Computed values

Formula	Space group	Case	Method	Unit-cell parameter a [Å]	c-axis length [Å]	⟨d_NN⟩ (dopant site, 6-fold coordination) [Å]	Change in average atomic volume [%]
C1 N1 Nb1 Zr1	P3m1	Hf_Zr center (site 3 of 3), 8.33% Hf-doped	r²SCAN	3.134	16.59	2.286	-0.166